Q: What does TASK on r2SCAN geometries give for crystalline InGaZnO$_{4}$ (R3m) at a substitutional Nb doping level of 3.1×10²¹/cm³ (In-site fraction 25%) (crystal with Ga and Zn in separate layers, periodic array of neutral dopants, at the undoped r2SCAN lattice, site symmetry 3m, no spin-orbit coupling) (remark: not checked against measurements; another form is close in energy, and other methods may prefer it; dopant states pin the Fermi level, so the carrier count is an estimate)?
A: The mean energy of the majority-spin Nb d level in the conduction band (above the valence band edge) is 3.65 eV, the bottom of the majority-spin Nb d level in the conduction band (above the valence band edge) is 2.96 eV, the top of the majority-spin Nb d level in the conduction band (above the valence band edge) is 4.05 eV, the filling of the majority-spin Nb d level in the conduction band is 59 % and the share on Nb of the majority-spin Nb d level in the conduction band is 78 %.